Calculated properties

gaseous POI2⁺, singlet, cation of: diiodooxophosphorus / ωB97X-D3(BJ) / P–O distance: 1.445 Å / distance between the central P atom and a coordinating I atom: 2.287 Å / θ(I–P–I): 116 degrees / I–P–O angle: 122 degrees
first transition state in the aqueous cleavage of the P-O bond of PO(OH)2-OPO(OH)2 (a cluster model of phosphosilicate glass) by acid hydrolysis with H3O⁺, 3 further explicit waters, etchant at 1 mol/L, associative path; at this point: P-O forms and H transfer / B3LYP-D4/C-PCM / length of the P–O bond to the leaving group: 1.634 Å / absolute value of the imaginary frequency: 108 1/cm / bond-forming P–O distance: 2.131 Å / angle between the forming bond and the leaving-group bond: 175 degrees